Relaxed structures from a DFT study of TaCl adsorbed on Al-terminated Al3Ta(110) precovered with 8.6 C per nm²

They can include metastable forms and reference structures, such as a clean host or a free molecule. Learned potentials proposed many of the starting structures, and made any amorphous part.

A slab (Al66C12ClTa19), relaxed in rev-vdW-DF2 with the first 48 atoms held:
98
Lattice="10.8783 0 0 -2.7196 12.8247 0 0 0 25" pbc="T T F"
Al 1.36 2.138 6
Al 4.079 2.138 6
Al 6.799 2.138 6
Al 9.518 2.138 6
Al -1.36 6.412 6
Al 1.36 6.412 6
Al 4.079 6.412 6
Al 6.799 6.412 6
Al -1.36 10.687 6
Al 1.36 10.687 6
Al 4.079 10.687 6
Al 6.799 10.687 6
Al 0 0 7.36
Ta 2.72 0 7.36
Al 5.439 0 7.36
Ta 8.159 0 7.36
Ta 0 4.275 7.36
Al 2.72 4.275 7.36
Ta 5.439 4.275 7.36
Al 8.159 4.275 7.36
Al 0 8.55 7.36
Ta 2.72 8.55 7.36
Al 5.439 8.55 7.36
Ta 8.159 8.55 7.36
Al 1.36 2.138 8.72
Al 4.079 2.138 8.72
Al 6.799 2.138 8.72
Al 9.518 2.138 8.72
Al -1.36 6.412 8.72
Al 1.36 6.412 8.72
Al 4.079 6.412 8.72
Al 6.799 6.412 8.72
Al -1.36 10.687 8.72
Al 1.36 10.687 8.72
Al 4.079 10.687 8.72
Al 6.799 10.687 8.72
Ta 0 0 10.079
Al 2.72 0 10.079
Ta 5.439 0 10.079
Al 8.159 0 10.079
Al 0 4.275 10.079
Ta 2.72 4.275 10.079
Al 5.439 4.275 10.079
Ta 8.159 4.275 10.079
Ta 0 8.55 10.079
Al 2.72 8.55 10.079
Ta 5.439 8.55 10.079
Al 8.159 8.55 10.079
Al 1.33 2.119 11.33
Al 4.01 2.096 11.289
Al 6.771 2.111 11.262
Al 9.475 2.108 11.272
Al -1.425 10.67 11.358
Al -1.33 6.422 11.472
Al 6.836 6.363 11.501
Al 4.081 6.462 11.509
Al 1.366 10.735 11.491
Al 4.051 10.758 11.455
Al 6.794 10.774 11.548
Al 1.429 6.389 11.553
Ta 8.145 0.275 12.844
Al 8.141 3.781 12.835
Ta 5.474 4.065 12.824
Ta 0.018 4.184 12.816
Ta 8.182 8.495 12.761
Al 0 8.686 12.766
Al 5.396 8.691 12.805
Ta -0.057 12.818 12.8
Ta 2.698 8.637 12.858
Al -0.045 0.498 12.975
Al 5.428 0.503 13.014
Al 2.666 3.541 13.197
C 6.679 2.25 13.352
C 1.111 2.284 13.448
C 6.978 5.369 13.404
C 1.597 5.282 13.497
C 4.24 7.214 13.548
C 0.726 10.464 13.54
C -1.147 7.166 13.582
Al -1.32 10.502 14.051
Al 4.202 10.87 14.131
C -1.561 12.411 14.349
Al 3.317 5.739 14.418
Al 0.725 6.84 14.373
Al 6.042 6.782 14.444
Al 6.784 10.222 14.371
C 9.371 3.904 14.468
C 4.166 3.951 14.451
Al 8.652 5.782 14.465
C 4.017 0.648 14.616
C 9.23 0.909 14.714
Al 1.75 11.52 14.84
Al -0.257 2.438 15.014
Al 2.116 1.235 15.146
Al 5.152 2.311 15.102
Al 7.845 2.336 15.079
Ta 7.699 12.4 15.593
Cl 7.81 12.023 17.891

A slab (Al66C12ClTa19), relaxed in rev-vdW-DF2 with the first 48 atoms held:
98
Lattice="10.8783 0 0 -2.7196 12.8247 0 0 0 25" pbc="T T F"
Al 1.36 2.138 6
Al 4.079 2.138 6
Al 6.799 2.138 6
Al 9.518 2.138 6
Al -1.36 6.412 6
Al 1.36 6.412 6
Al 4.079 6.412 6
Al 6.799 6.412 6
Al -1.36 10.687 6
Al 1.36 10.687 6
Al 4.079 10.687 6
Al 6.799 10.687 6
Al 0 0 7.36
Ta 2.72 0 7.36
Al 5.439 0 7.36
Ta 8.159 0 7.36
Ta 0 4.275 7.36
Al 2.72 4.275 7.36
Ta 5.439 4.275 7.36
Al 8.159 4.275 7.36
Al 0 8.55 7.36
Ta 2.72 8.55 7.36
Al 5.439 8.55 7.36
Ta 8.159 8.55 7.36
Al 1.36 2.138 8.72
Al 4.079 2.138 8.72
Al 6.799 2.138 8.72
Al 9.518 2.138 8.72
Al -1.36 6.412 8.72
Al 1.36 6.412 8.72
Al 4.079 6.412 8.72
Al 6.799 6.412 8.72
Al -1.36 10.687 8.72
Al 1.36 10.687 8.72
Al 4.079 10.687 8.72
Al 6.799 10.687 8.72
Ta 0 0 10.079
Al 2.72 0 10.079
Ta 5.439 0 10.079
Al 8.159 0 10.079
Al 0 4.275 10.079
Ta 2.72 4.275 10.079
Al 5.439 4.275 10.079
Ta 8.159 4.275 10.079
Ta 0 8.55 10.079
Al 2.72 8.55 10.079
Ta 5.439 8.55 10.079
Al 8.159 8.55 10.079
Al 4.001 2.077 11.338
Al 6.784 2.087 11.273
Al 9.514 2.118 11.309
Al 1.418 2.218 11.413
Al 1.376 6.454 11.411
Al -1.434 10.674 11.352
Al 1.362 10.704 11.447
Al 4.043 10.733 11.441
Al 6.807 6.346 11.486
Al -1.333 6.42 11.486
Al 4.028 6.415 11.527
Al 6.79 10.746 11.501
Al 8.099 3.777 12.843
Ta 5.403 3.989 12.85
Ta 8.162 8.479 12.756
Ta 2.632 8.615 12.839
Al 5.354 8.624 12.826
Al -0.06 8.687 12.754
Ta 8.222 0.242 12.903
Al 0.066 0.447 12.883
Ta 0.053 12.707 12.854
Al 5.504 0.404 13.008
Ta 0.034 4.371 13
C 0.732 2.396 13.288
C 6.886 5.358 13.346
C 6.639 2.219 13.355
C 0.711 10.445 13.507
C -1.172 7.097 13.604
C 4.16 7.167 13.594
Al -1.346 10.494 14.051
Al 4.222 10.812 14.11
Al 0.771 6.865 14.226
Al 6.775 10.314 14.227
C 1.442 5.064 14.341
Al 3.339 5.573 14.338
C -1.512 12.438 14.34
Al 2.239 3.237 14.443
C 4.17 3.801 14.473
C 9.217 3.912 14.525
Al 8.521 5.79 14.483
Al 5.963 6.709 14.498
C 4.128 0.485 14.605
Al 1.809 11.354 14.85
C 9.057 0.873 14.864
Al -0.437 2.366 14.887
Al 5.171 2.194 15.105
Al 7.76 2.368 15.117
Al 2.311 0.844 15.492
Ta 7.687 12.398 15.567
Cl 7.695 11.846 17.825

A slab (Al66C12Ta18), relaxed in rev-vdW-DF2 with the first 48 atoms held:
96
Lattice="10.8783 0 0 -2.7196 12.8247 0 0 0 25" pbc="T T F"
Al 1.36 2.138 6
Al 4.079 2.138 6
Al 6.799 2.138 6
Al 9.518 2.138 6
Al -1.36 6.412 6
Al 1.36 6.412 6
Al 4.079 6.412 6
Al 6.799 6.412 6
Al -1.36 10.687 6
Al 1.36 10.687 6
Al 4.079 10.687 6
Al 6.799 10.687 6
Al 0 0 7.36
Ta 2.72 0 7.36
Al 5.439 0 7.36
Ta 8.159 0 7.36
Ta 0 4.275 7.36
Al 2.72 4.275 7.36
Ta 5.439 4.275 7.36
Al 8.159 4.275 7.36
Al 0 8.55 7.36
Ta 2.72 8.55 7.36
Al 5.439 8.55 7.36
Ta 8.159 8.55 7.36
Al 1.36 2.138 8.72
Al 4.079 2.138 8.72
Al 6.799 2.138 8.72
Al 9.518 2.138 8.72
Al -1.36 6.412 8.72
Al 1.36 6.412 8.72
Al 4.079 6.412 8.72
Al 6.799 6.412 8.72
Al -1.36 10.687 8.72
Al 1.36 10.687 8.72
Al 4.079 10.687 8.72
Al 6.799 10.687 8.72
Ta 0 0 10.079
Al 2.72 0 10.079
Ta 5.439 0 10.079
Al 8.159 0 10.079
Al 0 4.275 10.079
Ta 2.72 4.275 10.079
Al 5.439 4.275 10.079
Ta 8.159 4.275 10.079
Ta 0 8.55 10.079
Al 2.72 8.55 10.079
Ta 5.439 8.55 10.079
Al 8.159 8.55 10.079
Al 3.987 2.093 11.299
Al 6.75 2.119 11.263
Al 9.481 2.102 11.264
Al 1.309 2.083 11.373
Al -1.423 10.655 11.372
Al 1.373 10.717 11.447
Al -1.347 6.438 11.503
Al 6.843 6.37 11.506
Al 4.092 6.484 11.516
Al 4.039 10.744 11.451
Al 6.808 10.775 11.454
Al 1.439 6.39 11.554
Ta 8.161 0.244 12.832
Ta 5.44 4.081 12.831
Ta 0.014 4.179 12.845
Ta 8.144 8.575 12.804
Al 0.003 8.659 12.756
Ta 0.005 12.748 12.824
Al 8.118 3.758 12.854
Ta 2.709 8.673 12.856
Al 5.403 8.77 12.859
Al 5.442 0.476 13.004
Al -0.033 0.43 13.156
C 6.613 2.271 13.349
Al 2.639 3.48 13.279
C 6.979 5.348 13.389
C 1.036 2.296 13.46
C 1.608 5.279 13.468
C 0.836 10.44 13.492
C -1.134 7.135 13.581
C 4.259 7.239 13.566
Al -1.197 10.451 14.139
Al 6.881 10.734 14.11
Al 4.204 10.893 14.176
C -1.485 12.305 14.306
C 9.247 0.926 14.39
Al 3.323 5.749 14.385
Al 8.661 5.758 14.445
Al 0.728 6.827 14.378
Al 6.109 6.836 14.356
C 9.347 3.862 14.495
C 4.155 3.956 14.47
C 4.011 0.63 14.578
Al 1.754 11.507 14.884
Al -0.305 2.336 15.027
Al 7.826 2.258 15.037
Al 5.129 2.29 15.069
Al 2.052 1.039 15.227
